Computed values

| Formula | Symmetry | System | Theory | Remark | a_iso(⁹¹Zr) [MHz] |
|---|---|---|---|---|---|
| monoclinic ZrO2 | P21/c | Cl on O's site next to interstitial H, charge -1, spin 1/2, on the O site with 3 Zr at a mean 2.09 Å, about C1 symmetry, nucleus: Zr with 7 O at 2.05 to 2.28 Å, 3.17 Å from the atom with the most spin | DD-PBE0 on HSE06 geometries | hardly checked against measurements for such a metal; much of the isotropic part may be the PAW potential's error; the isotropic part is numerically unsure by about 3 MHz; the orbital term is left out, and may be large; the isotropic part lacks core polarization | 25.4 |